DFT results

With HSE06 hybrid DFT, we obtain for Ga2TeSe2 [P1] a calculated band gap of 2.05 eV.
Calculations on TiZr2TaSe8 [C2/m] with r2SCAN+D3(BJ) yield a mean distance from Zr to its 6 nearest neighbours of 2.672 Å.
With HSE06 hybrid DFT, we obtain for Ti4N [Cmmm] a density of states within about 0.4 eV of the Fermi level of 0.414 states/eV per atom.
Calculations on BaVNiAs2 [I-4m2] with r2SCAN meta-GGA (remark: without LO-TO splitting) yield a highest zone-center phonon of 311 cm-1.
With r2SCAN meta-GGA, we obtain for a neutral Sb vacancy in KInSbH [R3m] (52-atom cell, from the pure elements) a formation energy of 2.47 eV.
Calculations on a CuCd2InS4(100) slab [I-42m] (11.3-Å-thick slab) with r2SCAN meta-GGA yield a surface energy of 1.01 J/m2.
With DFT (PBEsol), we obtain for a TiWNi2Si2(010) slab [P2_1/m] (3.6-Å-thick slab) a calculated band gap of 0.00 eV.
With HSE06 hybrid DFT, we obtain for an yttrium dopant on a strontium site in SrCa2Cu2 [P4/mbm] (1 out of 6) a density of states within about 0.4 eV of the Fermi level of 0.582 states/eV per atom.